DFT results

| Compound | Case | Method | Remark | Thermodynamic charge-state transition energy (+1/0) from the valence band top of In₀.₅Ga₀.₅As [eV] | Thermodynamic charge-state transition energy (0/-1) from the valence band top of In₀.₅Ga₀.₅As [eV] |
|---|---|---|---|---|---|
| As dangling bond (backed by one Al, one Ga and one In) near the interface of Al₂O₃ on As-terminated In₀.₅Ga₀.₅As(001) | 1.1 Å beneath the top (001) surface of In₀.₅Ga₀.₅As, As-terminated, in contact with Al₂O₃, interface 1 | DFT-r2SCAN | one site in one model; one charge is only metastable; the same calculation in HSE06 failed its lab check on Si and SiC | 0.28 | 0.41 |